Compound; Space group; Case; Theory; Remark; Result; measured
LaBiO2Se; P21/m; at 600 K; r2SCAN meta-GGA; -; "lattice thermal conductivity κL in the a direction 0.85 W/mK; phonon thermal conductivity along b 2.1 W/mK; phonon thermal conductivity parallel to c 1.8 W/mK"; -
RbCuGaF6; C2, No. 5; at 300 kelvin; r2SCAN meta-GGA; -; "lattice contribution to the thermal conductivity 1.3 W/mK; kL (no isotope scattering) 1.3 W/mK; lattice thermal conductivity κL for 100 nm grains 1.2 W/mK; lattice thermal diffusivity (D_lat) 0.61 mm²/s; volumetric specific heat at constant volume 2.19 MJ/(m³ K); anharmonic phonon line width in % of frequency (heat-capacity-weighted average) 6.1"; -
praseodymium pentaphosphide (PrP5); P2_1/m, No. 11; at 600 kelvin; r2SCAN meta-GGA; -; "lattice contribution to the thermal conductivity 3.0 W/mK; kL (no isotope scattering) 3.0 W/mK; lattice thermal conductivity κL for 100 nm grains 2.1 W/mK; lattice thermal diffusivity (D_lat) 1.6 mm²/s; volumetric specific heat at constant volume 1.81 MJ/(m³ K); anharmonic phonon line width in % of frequency (heat-capacity-weighted average) 2.4"; -
rhombohedral Mn5Al8; -; at 600 kelvin; r2SCAN meta-GGA; "metallic, and in good metals electrons carry most of the heat; the lattice part leaves out scattering by electrons, so may be too high"; "lattice thermal conductivity κL in the a direction 1.5 W/mK; phonon thermal conductivity along b 1.5 W/mK; phonon thermal conductivity parallel to c 1.5 W/mK"; -
Ca2InVO6; P2_1/c, No. 14; at 300 kelvin; r2SCAN meta-GGA; -; "lattice thermal conductivity κL in the a direction 3.4 W/mK; phonon thermal conductivity along b 3.2 W/mK; phonon thermal conductivity parallel to c 3.6 W/mK"; -
CoTi4(PO4)6; R-3; at 600 K; r²SCAN+U; -; "lattice contribution to the thermal conductivity 1.8 W/mK; kL (no isotope scattering) 1.8 W/mK; lattice thermal conductivity κL for 100 nm grains 1.7 W/mK; lattice thermal diffusivity (D_lat) 0.62 mm²/s; volumetric specific heat at constant volume 2.84 MJ/(m³ K); anharmonic phonon line width in % of frequency (heat-capacity-weighted average) 6.4"; -
CsCoScSe3; Cmcm, No. 63; at 300 kelvin; r²SCAN+rVV10; -; "lattice thermal conductivity κL in the a direction 3.4 W/mK; phonon thermal conductivity along b 0.93 W/mK; phonon thermal conductivity parallel to c 2.1 W/mK"; -
matlockite-type terbium oxychloride; -; at 600 kelvin; r2SCAN meta-GGA; -; "lattice contribution to the thermal conductivity 2.8 W/mK; kL (no isotope scattering) 2.8 W/mK; lattice thermal conductivity κL for 100 nm grains 2.5 W/mK; lattice thermal diffusivity (D_lat) 1.2 mm²/s; volumetric specific heat at constant volume 2.34 MJ/(m³ K); anharmonic phonon line width in % of frequency (heat-capacity-weighted average) 5.0"; -
beta-B2O3; Cmc21; at 300 K; r2SCAN meta-GGA; -; "lattice thermal conductivity κL in the a direction 120 W/mK; phonon thermal conductivity along b 100 W/mK; phonon thermal conductivity parallel to c 120 W/mK"; B2O3 (amorphous): thermal conductivity = 0.52 W/(m K) (298 K, hot-wire)
CdAlBiTe; R3m, No. 160; at 600 kelvin; r²SCAN+rVV10; -; "lattice thermal conductivity κL in the a direction 2.6 W/mK; phonon thermal conductivity along b 2.6 W/mK; phonon thermal conductivity parallel to c 2.3 W/mK"; -
Sr3FeScO6; R-3c; at 300 K; r²SCAN+U; -; "lattice thermal conductivity κL in the a direction 4.3 W/mK; phonon thermal conductivity along b 4.3 W/mK; phonon thermal conductivity parallel to c 9.3 W/mK"; -
CrB-type niobium monoboride; -; at 600 kelvin; r2SCAN meta-GGA; "metallic, and in good metals electrons carry most of the heat; by r2SCAN, their part is 76 W/(m K) at 300 K; the lattice part leaves out scattering by electrons, so may be too high"; "lattice contribution to the thermal conductivity 91 W/mK; kL (no isotope scattering) 92 W/mK; lattice thermal conductivity κL for 100 nm grains 35 W/mK; lattice thermal diffusivity (D_lat) 27 mm²/s; volumetric specific heat at constant volume 3.33 MJ/(m³ K); anharmonic phonon line width in % of frequency (heat-capacity-weighted average) 0.53"; -
NiHfF6; R-3, No. 148; at 600 kelvin; r²SCAN+U; -; "lattice contribution to the thermal conductivity 2.3 W/mK; kL (no isotope scattering) 2.3 W/mK; lattice thermal conductivity κL for 100 nm grains 2.1 W/mK; lattice thermal diffusivity (D_lat) 0.81 mm²/s; volumetric specific heat at constant volume 2.79 MJ/(m³ K); anharmonic phonon line width in % of frequency (heat-capacity-weighted average) 7.8"; -
Bi2FeTiO6; P1; at 300 K; r²SCAN+U; -; "lattice thermal conductivity κL in the a direction 2.5 W/mK; phonon thermal conductivity along b 2.3 W/mK; phonon thermal conductivity parallel to c 2.2 W/mK"; -
Ba7Sn(BO3)6; R-3; at 600 K; r2SCAN meta-GGA; -; "lattice thermal conductivity κL in the a direction 0.80 W/mK; phonon thermal conductivity along b 0.80 W/mK; phonon thermal conductivity parallel to c 0.91 W/mK"; -
hcp nickel; -; at 600 kelvin; r2SCAN meta-GGA; "metallic, and in good metals electrons carry most of the heat; by PBEsol, their part is 310 W/(m K) at 300 K; the lattice part leaves out scattering by electrons, so may be too high"; "lattice contribution to the thermal conductivity 8.8 W/mK; kL (no isotope scattering) 9.1 W/mK; lattice thermal conductivity κL for 100 nm grains 7.9 W/mK; lattice thermal diffusivity (D_lat) 2.3 mm²/s; volumetric specific heat at constant volume 3.85 MJ/(m³ K); anharmonic phonon line width in % of frequency (heat-capacity-weighted average) 2.4"; -